Simulation summary

We ran r2SCAN+rVV10 on anatase-phase TiO$_2$ with 1 Ti replaced by Bi and 1 O replaced by F in a cell of 16 formula units (lowest arrangement found, stress-free, space group P1) (remark: not checked against measurements; functionals give different space groups) and found that its VBM O fraction is 0.65, its VBM Bi fraction is 0.24, its VBM Ti fraction is 0.10 and its titanium character of the conduction-band-edge states is 0.98.

When a (001) MgO/ZnO superlattice in the rock-salt structure (2 and 2 cation planes in turn, stress-free, space group P4/nmm) is calculated with r2SCAN+rVV10 (remark: not checked against measurements), the VBM O fraction is 0.67, the VBM Zn fraction is 0.33, the zinc character of the conduction-band-edge states is 0.48, the oxygen character of the conduction-band-edge states is 0.44 and the magnesium character of the conduction-band-edge states is 0.09.